Calculated properties

1. adlayer of CN on the Al-terminated (110) surface of Al3Ti, 1.4 nm² surface supercell: rev-vdW-DF2 (remark: the surface itself rearranges; may be far too high, as forms that rebuild the surface were set aside) work function Φ at 7.1 nm⁻² 4.82 eV, work function Φ at 8.6 nm⁻² 5.44 eV, mean Bader partial charge summed over each adsorbate, at 8.6 adsorbates per square nanometer -1.98 e
2. an adlayer of atomic Ti on Si/Ti-terminated Ti5Si3(0001), 1.44 nm² cell: rev-vdW-DF2 (remark: lies above a mixture of thinner and denser layers in rev-vdW-DF2; the program warned about an electronic state) work function Φ at 12.5 nm⁻² 3.84 eV